Simulation summary

We ran r2SCAN meta-GGA on an isolated As solute atom in WC-type NbN and found that its N-site substitutional solution enthalpy of As is 2.78 eV, its enthalpy of solution of As substituting for N at the solubility limit is 3.87 eV and its relaxation volume of As on the N site is 13.8 Å3. We ran r2SCAN meta-GGA on a dilute As solute in Hf2AlN MAX phase (space group P63/mmc) and found that its N-site substitutional solution enthalpy of As is 1.03 eV, its enthalpy of solution of As substituting for N at the solubility limit is 2.99 eV and its relaxation volume of As on the N site is 17.1 Å3. When an isolated As solute atom in orthorhombic HfTaN2 (space group Pbcm, no. 57) is calculated with DFT (PBEsol), the N-site substitutional solution enthalpy of As is 3.57 eV, the enthalpy of solution of As substituting for N at the solubility limit is 4.32 eV and the relaxation volume of As on the N site is 14.7 Å3. When an isolated As solute atom in NaCl-type MnN is calculated with r2SCAN meta-GGA, the N-site substitutional solution enthalpy of As is 3.16 eV, the enthalpy of solution of As substituting for N at the solubility limit is 3.48 eV and the relaxation volume of As on the N site is 15.8 Å3.